{"compound": "bare NiSi(010), in the setting Pnma, whose b is the shortest axis", "system": "Cl atom (bonded to Si of the surface; one of 2 alike) of intact adsorbed InCl3, coverage 0.89 per nm²", "method": "r2SCAN on r2SCAN+rVV10 geometries", "remark": "the thin slab distorts; the surface is metastable, as it has a lower form; partly dissociated, with a bond stretched by over 18%; at best metastable, as a reacted form is lower", "ground-state partial charge on Cl from Bader analysis [e]": -0.75, "Cl Bader charge (core-hole state, incl. hole charge) [e]": -0.10, "extra electrons in the adsorbate's Bader volumes with the core hole relative to the ground state (overestimate of charge transfer)": 0.50}
{"compound": "β-Ga2O3", "space_group": "C2/m", "system": "Be on Ga's site next to Cl on O's site, charge +2, on the O site with 3 Ga at 1.84 to 1.94 Å and the Ga site with 4 O at 1.84 to 1.87 Å, atom: Cl with 1 O at 1.69 Å, 1 Be at 2.31 Å and 1 Ga at 2.53 Å, part of the defect", "method": "DFT-r2SCAN", "remark": "the ground state's spin is unsure", "ground-state q_Bader(Cl) [e]": 0.08}
{"compound": "hydroxylated monoclinic (-111) HfO2 with surface densities of 2.3 × 10¹⁴ cm⁻² terminal OH, 2.3 × 10¹⁴ cm⁻² bridging OH and 2.3 × 10¹⁴ cm⁻² H2O", "system": "Cl atom (bonded to Hf of the surface; accepting an H bond from O; Cl-surface Hf 2.56 Å) of reacted Si2Cl6 (split into Cl4Si2 (on O) and 2 × Cl (on Hf)), surface coverage 0.76 nm⁻²", "method": "r2SCAN on r2SCAN+rVV10 geometries", "remark": "other products may be lower", "ground-state partial charge on Cl from Bader analysis [e]": -0.73, "Cl Bader charge (core-hole state, incl. hole charge) [e]": 0.03, "extra electrons in the adsorbate's Bader volumes with the core hole relative to the ground state (overestimate of charge transfer)": 0.19}
{"compound": "pristine TiN (100) facet", "system": "Cl atom (bonded to Ti of the surface) of the adsorbed product of the step WCl5 → WCl4* + Cl*, surface coverage 0.86 nm⁻²", "method": "r2SCAN on r2SCAN+rVV10 geometries", "remark": "may be in another magnetic state; the product may have lower forms", "ground-state partial charge on Cl from Bader analysis [e]": -0.66, "Cl Bader charge (core-hole state, incl. hole charge) [e]": 0.00, "extra electrons in the adsorbate's Bader volumes with the core hole relative to the ground state (overestimate of charge transfer)": 0.52}
{"compound": "pristine platinum (111) substrate", "system": "Cl atom (bonded to 3 Pt of the surface) of adsorbed atomic Cl, surface coverage 0.94 nm⁻²", "method": "r2SCAN on r2SCAN+rVV10 geometries", "ground-state partial charge on Cl from Bader analysis [e]": -0.30, "Cl Bader charge (core-hole state, incl. hole charge) [e]": 0.04, "extra electrons in the adsorbate's Bader volumes with the core hole relative to the ground state (overestimate of charge transfer)": 0.67}
{"compound": "silicon (111) surface with one OH bonded to every outermost atom", "system": "Cl atom (in Cl2MoO2; bonded to Mo; one of 2 alike) of reacted MoO2Cl2 (split into Cl2MoO (on O) and O (on Si)), surface coverage 0.87 nm⁻²", "method": "r2SCAN on r2SCAN+rVV10 geometries", "remark": "an idealized termination; other products may be lower", "ground-state partial charge on Cl from Bader analysis [e]": -0.57, "Cl Bader charge (core-hole state, incl. hole charge) [e]": 0.08, "extra electrons in the adsorbate's Bader volumes with the core hole relative to the ground state (overestimate of charge transfer)": 0.22, "spread of the Cl 2p3/2 initial-state shifts across like atoms (highest minus lowest) [eV]": 0.33}
{"compound": "clean (-111)-oriented monoclinic ZrO2 surface", "system": "Cl atom (bonded to 2 Zr of the surface) of reacted SiH3Cl (split into SiH3 (on O) and Cl (on Zr)), surface coverage 0.75 nm⁻²", "method": "r2SCAN on r2SCAN+rVV10 geometries", "remark": "other products may be lower", "ground-state partial charge on Cl from Bader analysis [e]": -0.72, "Cl Bader charge (core-hole state, incl. hole charge) [e]": 0.02, "extra electrons in the adsorbate's Bader volumes with the core hole relative to the ground state (overestimate of charge transfer)": 0.25}
{"compound": "clean C54-TiSi2(001) slab", "system": "Cl atom (bonded to W) of intact adsorbed WCl5, surface coverage 0.64 nm⁻²", "method": "r2SCAN on r2SCAN+rVV10 geometries", "remark": "the thin slab distorts; the surface is metastable, as it has a lower form; at best metastable, as a reacted form is lower; a charge-transfer final state, so the main line may lie higher", "Cl Bader charge (core-hole state, incl. hole charge) [e]": 0.03, "extra electrons in the adsorbate's Bader volumes with the core hole relative to the ground state (overestimate of charge transfer)": 0.80}
{"compound": "pristine tantalum (110) substrate", "system": "Cl atom (in BCl2; bonded to B, and to 3 Ta of the surface) of the adsorbed product of the step BCl3 → BCl2* + Cl*, surface coverage 0.81 nm⁻²", "method": "r2SCAN on r2SCAN+rVV10 geometries", "remark": "the product may have lower forms", "ground-state partial charge on Cl from Bader analysis [e]": -0.73, "Cl Bader charge (core-hole state, incl. hole charge) [e]": -0.20, "extra electrons in the adsorbate's Bader volumes with the core hole relative to the ground state (overestimate of charge transfer)": 0.62}